First-principles data

m-ZrO2, O-site Cl paired with O-site C, defect charge -1, O sites with CN = 4 (host O–Zr 2.15–2.27 Å) and CN = 3 (host O–Zr 2.05–2.16 Å) by r2SCAN meta-GGA → q_Bader(O) for one atom 4.0 Å from the defect center -1.35 e, q_Bader(O) for one atom 5.2 Å from the defect center -1.30 e, q_Bader(Zr) for one atom 5.6 Å from the defect center 2.65 e